Simulation summary

RuAl₂O₅ (C2/c)
functional: r2SCAN+U
magnetization M: 0.00 μB/atom

SnHfBaTe₅ (Pm)
functional: r2SCAN
density: 6.04 g/cm3
energy relative to competing phases: 91 meV/atom
E_coh: 3.78 eV/atom
density of states at the Fermi energy: 0.08 per eV per atom

CoFeSb₂ (P3̄m1)
functional: r2SCAN
modulus of rigidity: 61 GPa
tensile modulus: 153 GPa

Ir₃La₅Ba (Pnma)
functional: r2SCAN
remark: the magnetic order is undecided
magnetization M: 0.00 μB/atom

Mn2Rh2S5 (C2/c)
functional: r2SCAN+rVV10
density: 5.35 g/cm3
energy relative to competing phases: 98 meV/atom
E_coh: 4.52 eV/atom
density of states at the Fermi energy: 0.15 per eV per atom

NiMnO2 (P3m1)
functional: r2SCAN
formation enthalpy: -1.44 eV/atom

Zn₂Cr₃N (P4₁32)
functional: PBEsol
highest magnetic moment on any atom: 1.17 Bohr magnetons
saturation magnetization: 0.00 T
absolute spin polarisation at the Fermi level: 5 %
energy advantage of parallel spin alignment over the best alternative arrangement: -16 meV per magnetic atom

CrScFeYN₄ (Cmmm)
functional: r2SCAN
magnetization M: 0.12 μB/atom

FeZn₃O₄ (Pmn2₁)
functional: r2SCAN+U
V/N: 12.0 Å³ per atom

MoSnBaO₆ (P2₁/m)
functional: r2SCAN
computed direct band gap: 3.29 eV

Ga₃N₂ (Cmc2₁)
functional: r2SCAN
formation enthalpy: -0.48 eV/atom

Ta2ON2 (Cmc21)
functional: r2SCAN
computed direct band gap: 0.46 eV

FeNb₂C (P6₃/mmc)
functional: PBEsol
computed band gap: 0.00 eV

Fe₂TcB (I4̄)
functional: r2SCAN
bulk modulus K: 216 GPa

Sc2SnO5 (P21/c)
functional: r2SCAN+rVV10
V/N: 11.2 Å³ per atom

MgV2Se3 (P63/mmc)
functional: r2SCAN+rVV10
bulk modulus K: 81 GPa